Simulation summary

Nb5Ti2 in I4/mmm by r2SCAN meta-GGA → calculated density 7.44 g/cc
MnSe in P4/nmm by r²SCAN+rVV10 → average Bader volume of Mn 14.0 Å³, average Bader volume of Se 32.3 Å³
PdZrAs in P-62m by r2SCAN meta-GGA → elastic shear modulus 59.3 GPa, elastic modulus 158 GPa, Poisson's ratio ν 0.33, calculated density 8.73 g/cc, bulk modulus 153 GPa, universal anisotropic index 0.24
YHo2K3O6 in C2/m by r2SCAN meta-GGA → effective electron mass at 2° to the ab-plane normal 0.67 m0, effective electron mass m*e (⊥ to that direction) 0.68 m0
Al2Ni5Ge in I4/mmm by r2SCAN meta-GGA → principal component of the electric field gradient at the aluminum site -0.73 ×10²¹ V/m², Al quadrupolar asymmetry parameter ηQ 0.00, magnitude of the Al quadrupole coupling constant 2.59 MHz, highest NQR transition frequency for Al 0.776 MHz, principal component of the electric field gradient at the germanium site 2.05 ×10²¹ V/m², Ge quadrupolar asymmetry parameter ηQ 0.00
Mg2MnTaO6 in P21/m by r²SCAN+U → principal component of the electric field gradient at the manganese site -3.55 ×10²¹ V/m², Mn quadrupolar asymmetry parameter ηQ 0.68, magnitude of the Mn quadrupole coupling constant 28.4 MHz, highest NQR transition frequency for Mn 7.91 MHz, principal component of the electric field gradient at the tantalum site -25.6 ×10²¹ V/m², Ta quadrupolar asymmetry parameter ηQ 0.82
CuPO4 in C2/c by r2SCAN meta-GGA → NN P–O separation 1.54 Å, NN Cu–O separation 1.82 Å
CoEu2BaO5 in Immm by HSE06 hybrid DFT → calculated band gap 1.02 eV